Computed values

C2H4S2 [Pna21], +0.75% shear strain between [010] and [100] by rVV10 (remark: doubtful: the cell may not be fully relaxed) -> CBM effective mass 2.26 m0
Sc2C3N6 [R-3c], at p = 5 GPa by r2SCAN -> CBM effective mass 1.46 m0
RbLaS2 [R-3m] by HSE06 -> CBM effective mass 0.58 m0
C28H12F4N4O2S2 [P-1], at p = 1 GPa by r2SCAN+D3(BJ)-ATM (remark: doubtful) -> CBM effective mass 1.60 m0
ScAl2BN4 [R3m] by HSE06 (remark: doubtful) -> CBM effective mass 2.71 m0
Ag2CdSiSe4 [I-42m] by PBEsol -> CBM effective mass 0.06 m0
CsCdAs3O6 [R3] by mBJ -> CBM effective mass 1.03 m0
C6F4BrNO [P21] by r2SCAN+D3(BJ) (remark: doubtful: two programs disagree under rVV10) -> CBM effective mass 3.38 m0